crystal	symmetry	functional	hyperbolic bandwidth [eV]	average interband ε₂ between 800 and 2500 nm
Nb14RuPt intermetallic	Cmmm	r2SCAN	0.00	62
Zn2InGa6 intermetallic	C2/m	r2SCAN	0.00	88
Mg2Ag2Al intermetallic	Immm	r2SCAN	0.00	34
Ta5Nb4Mo intermetallic	P4/mmm	r2SCAN	0.00	14
BaMg2ZnSi (barium magnesium zinc silicide)	I4mm	r2SCAN	0.00	14
YAsSe	P4/nmm	r2SCAN	1.83	10
MgAu2Ga	P63/mmc	r2SCAN	0.00	20
MgPd2CuGa2	P-3m1	r2SCAN	0.00	14
AgSn2GeTe4	P2/m	r²SCAN+rVV10	0.00	44
Mg6Pd2Sn intermetallic	Immm	r2SCAN	0.00	57
Zr3Pd4Zn4 intermetallic	Immm	r2SCAN	0.00	46
PdAu2Sn6 intermetallic	C2/m	r2SCAN	0.00	51
MgSb3 (magnesium antimonide)	Cmcm	r²SCAN+rVV10	0.00	29
Mg3In3Sn2 intermetallic	Pmmm	r2SCAN	0.00	57
Ca2Pt4Al3Sn intermetallic	P-4m2	r2SCAN	0.00	41
Ta5Mo4Cr intermetallic	P4/mmm	r2SCAN	0.00	34